DFT results

formula	space group	case	method	remark	result
BaO8P2Sn	#147	temperature: 300 K	r2SCAN	-	cubic anharmonicity of the forces at classical thermal amplitudes as a percentage of the harmonic term 13; percentage of the inverse lifetime of heat-carrying phonons due to four-phonon collisions 17; coherence contribution to lattice thermal conductivity in percent 11
BaGa2Ge2Sr2	#71	-	r2SCAN	-	bulk resistivity at room temperature 92.0 micro-ohm cm
CoGaLa3S7	#173	-	r2SCAN	-	vibrational free energy F_vib at T = 50 K 34 meV atom⁻¹; vibrational free energy F_vib at T = 100 K 30 meV atom⁻¹; vibrational free energy F_vib at T = 200 K 12 meV atom⁻¹; vibrational free energy F_vib at T = 298 K -16 meV atom⁻¹; vibrational free energy F_vib at T = 600 K -146 meV atom⁻¹; vibrational free energy F_vib at T = 1000 K -377 meV atom⁻¹
ordered Sr0.5Ca0.5F2	#166	positive charge carriers (holes)	HSE06 with spin–orbit coupling	-	Seebeck coefficient α for a doping density of 1e+18/cm³ at 600 K 840 μV/K; Seebeck coefficient α for a doping density of 1e+19/cm³ at 600 K 642 μV/K; Seebeck coefficient α for a doping density of 1e+20/cm³ at 600 K 443 μV/K; Seebeck coefficient α for a doping density of 1e+21/cm³ at 600 K 247 μV/K
AlBiO3	#148	temperature: 600 K	r2SCAN+rVV10	-	intragranular κ_lat along the a axis (grain size 100 nm) 5.7 W/m-K; lattice thermal conductivity along the b axis within a single 100 nm grain 5.7 W/m-K; grain-interior phonon thermal conductivity parallel to c at 100 nm grain size 0.84 W/m-K
GaLaOS2	#57	-	r2SCAN	-	Ga–O nearest-neighbor distance 1.89 Å; Ga–S nearest-neighbor distance 2.21 Å; La–O nearest-neighbor distance 2.52 Å
ordered ZnSnSb0.5As1.5	#5	-	r2SCAN with spin–orbit coupling	The undoped crystal's own electrons and holes change the coefficient by 10 μV/K or more up to 10¹⁸ per cm³ at 300 K, up to 10¹⁹ at 600 K and up to 10¹⁹ at 900 K, and the second set's often at heavier doping and lower temperature too. Those values, of which some even have their sign reversed, hang on the gap, and on giving electrons and holes the same relaxation time. r2SCAN usually makes a gap too narrow. HSE06 gives these bands a gap of 0.46 eV	undoped Seebeck coefficient at 300 K -135 μV/K; undoped Seebeck coefficient at 600 K -95 μV/K; undoped Seebeck coefficient at 900 K -95 μV/K
AlInMgSe4	#82	-	r2SCAN+rVV10	-	linear strain along a (%) per 1% increase in volume 0.40; axial strain εc (%) at a volume strain of 1% 0.19
IrAsS4	C2/m	at 300 K	r2SCAN+rVV10	-	median heat-carrier MFP 77 nm; median group velocity vg of the heat carriers 3.3 km s⁻¹; median relaxation time of heat-carrying phonons 21 ps
Na3LiP2O7	C2221	-	r2SCAN	-	maximum longitudinal piezoelectric modulus e 0.01 C m⁻²; magnitude of the piezoelectric charge constant under hydrostatic pressure 0.0 pC/N; max. coupling kt² 0.0 %; k²_max (thickness-shear mode) 2.1 %
CaSr2Te3	#71	temperature: 300 K	r2SCAN+rVV10	-	frequency below which phonons contribute 50% of κL in 100 nm grains 64 1/cm; frequency below which phonons contribute 90% of κL in 100 nm grains 99 1/cm
B2CrO6	#72	-	r2SCAN	has imaginary modes	highest polar LO phonon frequency 1353 1/cm
AlNbO4	C2/m	-	r2SCAN	-	electron Fröhlich coupling constant 3.30; polaron binding energy for electrons 313 meV; hole Fröhlich parameter αh 6.26; effective LO phonon energy ħω_LO 91 meV
Cr2CuNiO8	#12	-	r2SCAN+U	-	Cr–O nearest-neighbor distance 1.61 Å; Cu–O nearest-neighbor distance 1.89 Å; Ni–O nearest-neighbor distance 2.00 Å
C2F3LiN4Pr2	#15	-	r2SCAN	-	rms vibrational amplitude of lithium along a single axis at T = 298 K 0.164 Å; rms vibrational amplitude of praseodymium along a single axis at T = 298 K 0.072 Å; rms vibrational amplitude of carbon along a single axis at T = 298 K 0.085 Å; rms vibrational amplitude of nitrogen along a single axis at T = 298 K 0.100 Å; rms vibrational amplitude of fluorine along a single axis at T = 298 K 0.098 Å
Co5O8Rh	#166	-	r2SCAN+U	-	specific heat at constant volume at 298 K 0.467 kJ/(kg K)